Simulation summary

At the vdW-DF-cx level, MgCdZn4O6 (magnesium cadmium zinc oxide) (Cm, No. 8) shows a hole effective mass m_h* harmonically averaged over directions of 0.517 m₀.
According to PBE, Rh (Fm-3m) has an electronic DOS in a window of about ±0.4 eV centered on the Fermi energy of 1.427 states/eV per atom, a G_H of 156.2 GPa, an isotropic Young's modulus in the Voigt–Reuss–Hill (VRH) scheme of 391.1 GPa, a c11 of 422.0 GPa, a c12 of 183.1 GPa and a c44 of 187.0 GPa. In the lab, it shows a shear modulus of 147 GPa (fcc, 298 K, annealed), a Young's modulus of 378 GPa (fcc, 293 K, dynamic), a C11 of 413 GPa (fcc, 300 K), a C12 of 194 GPa (single crystal) and a C44 of 184 GPa (single crystal).
At the PBE level, Sn incorporated on the In sublattice in InAlGaBP4 (Pm, No. 6) (1/4 substitution) shows a cell length a of 6.600 Å, a unit-cell parameter b of 3.790 Å, a c-axis lattice parameter of 6.630 Å, an average bond length at the dopant site (4 nearest neighbors) of 2.494 Å and a relative change in mean atomic volume of -0.207 %.
At the PBE level, the (11-20) surface of GeSi3 (P3m1) (9.6 Å film, hydrogen-capped) shows a VBM depth below vacuum of 4.64 eV.
At the PBEsol level, the (110) surface of Ta2O5 (ditantalum pentoxide) (Cmmm, No. 65) (film thickness 11.1 Å) shows a surface energy γ of 0.70 J m⁻².
According to PBEsol, an ultrathin sheet of WVSe2S2 (remark: doubtful) has a vacuum work function of 5.63 eV.
According to rev-vdW-DF2, an ultrathin sheet of HfZrSeS5 (Pm, No. 6) (layer count 1) (remark: doubtful) has a VBM depth below vacuum of 5.82 eV.
At the GFN1-xTB (tight binding) level, a neutral Si-site vacancy (next to 1 C) in Si7C (P-43m, No. 215) (32-atom host supercell) shows an electronic DOS in a window of about ±0.4 eV centered on the Fermi energy of 0.344 states/eV per atom.
According to PET-OMAD-S (machine-learned potential), Ge3Si3N8 (R-3m, No. 166) has a G_H of 210.9 GPa, an isotropic Young's modulus in the Voigt–Reuss–Hill (VRH) scheme of 501.1 GPa, a c11 of 588.4 GPa, a c12 of 143.0 GPa, a c13 of 80.21 GPa and a c33 of 626.0 GPa.
At the MACE-MPA-0 (machine-learned potential) level, CoNiSi4 (cobalt nickel silicide) (P4/mmm, No. 123) shows a formation enthalpy of -0.45 eV per atom.
At the PET-OMat-S (machine-learned potential) level, Ta2NbN3 (P-62m) shows a formation enthalpy of -1.15 eV per atom.
At the r2SCAN level, Pd incorporated on the Ni sublattice in rammelsbergite (nickel diarsenide) (Pnnm, No. 58) (1/8 substitution) shows an energy of substitution of -0.04 eV.